Calculations on MnCs2Cl4Br2 (#139) with PBEsol+U (remark: doubtful: the gap is so narrow that the bands may be inverted) yield a direction-averaged hole mass m_h (harmonic mean) of 1.369 mₑ.